Compound; Space group; System; Functional; D(E) averaged from about 0.4 eV below to about 0.4 eV above EF [states/eV per atom]
Ag₂ZnGeTe₄; I4̄2m; Bi at the Te position, substitution level 1/16; DFT-HSE06; 0.131
Nb₂Au₁₂ZnNi; I4/mmm; -; DFT-r2SCAN; 0.912